First-principles data

When Zn3Al2SeS5 in R3 is calculated with HSE06, the calculated min. direct gap is 3.48 eV and the calculated electronic band gap Eg with SOC included is 3.41 eV.
We ran r²SCAN on a (10-10)-oriented TaV2C surface in P63/mmc and found that its surface energy is 2.69 J m⁻².